DFT results

Task: estimate the r2SCAN+rVV10 result for LiInSn2Br6 in R3.
Answer: E_hull 69 meV per atom, cohesive energy 2.94 eV per atom, mass density 4.30 g/cm^3 and formation energy E_f calculated with spin–orbit coupling (SOC) -0.922 eV per atom

Q: What does r²SCAN give for BaLa2Ir in R3m?
A: The average partial charge on barium by Bader partitioning is 0.25 e, the average partial charge on lanthanum by Bader partitioning is 0.93 e and the average partial charge on iridium by Bader partitioning is -2.11 e.

Task: estimate the r²SCAN result for the Mg-Pt-Cu compound Mg₄PtCu in I422, no. 97.
Answer: lightness (L*) 91, CIELAB a* (+ red, − green) -2, b* 4 and colour coordinate C* (CIELAB) 5

Task: estimate the r2SCAN+rVV10 result for Cs₂YScTe₄ (cesium yttrium scandium telluride) in P2/m, no. 10.
Answer: occupation n_5p per Cs atom 6.0, occupied Cs 5p band center relative to the valence band maximum -8.97 eV, occupation n_4d per Y atom 1.8, occupation n_3d per Sc atom 1.6, occupation n_5s per Te atom 1.8 and occupied Te 5s band center relative to the valence band maximum -10.35 eV

Task: estimate the r²SCAN result for DyNiBi in F-43m.
Answer: mean Bader basin volume V_Bader of Dy 17.3 Å3, mean Bader basin volume V_Bader of Ni 17.4 Å3 and mean Bader basin volume V_Bader of Bi 31.7 Å3

Task: estimate the r2SCAN+rVV10 result for the Pd-In-Bi compound PdInBi₃ in C2/m, no. 12.
Answer: calculated band gap 0.00 eV

Q: What does r2SCAN+rVV10 give for RbSrDyCl₆ (rubidium strontium dysprosium chloride) in P3̄1c, no. 163?
A: The energy spacing of the two uppermost valence bands is 0.00 eV.

Task: estimate the r2SCAN+rVV10 result for ZnPaBr₆ (zinc protactinium bromide) in C2/m, no. 12.
Answer: ΔEf -1.36 eV per atom

Task: estimate the HSE06 result for CuMgPdF₆ (copper magnesium palladium fluoride) in P4₂nm, no. 102.
Answer: calculated band gap 3.42 eV

Task: estimate the r²SCAN result for ZrNbCu₂Ge₄ (zirconium niobium copper germanide) in P4mm, no. 99.
Answer: bare conduction-electron plasma energy Ep 3.22 eV, smallest eigenvalue of the unscreened plasma frequency tensor 1.84 eV, lowest volume plasmon energy Ep 18.14 eV, solar absorptance of an opaque sample 44 %, luminous transmittance T_lum for a 10 nm thin film 18 % and bandwidth of hyperbolic dispersion 0.07 eV

Q: What does r2SCAN+rVV10 give for Ba₃In₂Sb₄ (barium indium antimonide) in C2/c, no. 15?
A: The volume per atom is 38.0 Å³/atom.

Q: What does r²SCAN give for the Zr-Zn-Ga compound Zr₆Zn₅Ga in Immm, no. 71?
A: The PDOS(EF) of zirconium 4d orbitals per eV per atom of Zr is 0.88, the PDOS(EF) of zinc 3d orbitals per eV per atom of Zn is 0.012, the PDOS(EF) of gallium 4s orbitals per eV per atom of Ga is 0.027 and the PDOS(EF) of gallium 4p orbitals per eV per atom of Ga is 0.19.

Task: estimate the r²SCAN result for SrZrO3 in Pnma.
Answer: average partial charge on strontium by Bader partitioning 1.62 e, average partial charge on zirconium by Bader partitioning 2.65 e and average partial charge on oxygen by Bader partitioning -1.42 e

Q: What does r2SCAN+rVV10 give for C₈H₆Br₂HgN₄ in P2₁/c, no. 14?
A: The energy spacing of the two uppermost valence bands is 0.02 eV.

Task: estimate the r²SCAN result for LiBiZnO₄ (lithium bismuth zinc oxide) in Imma, no. 74.
Answer: Li–O nearest-neighbor distance 2.04 angstrom, Bi–O nearest-neighbor distance 2.05 angstrom and Zn–O nearest-neighbor distance 2.11 angstrom

Task: estimate the r²SCAN result for LaTiP₂ (lanthanum titanium phosphide) in R3̄m, no. 166.
Answer: average partial charge on lanthanum by Bader partitioning 1.54 e, average partial charge on titanium by Bader partitioning 1.59 e and average partial charge on phosphorus by Bader partitioning -1.56 e